Simulation summary

Task: estimate the r²SCAN result for Y6RuIn3 [P21/m].
Answer: energy of formation -0.46 eV/atom

Task: estimate the r²SCAN result for dinickel nitride (Ni2N) [P4/mmm].
Answer: energy of formation 0.09 eV/atom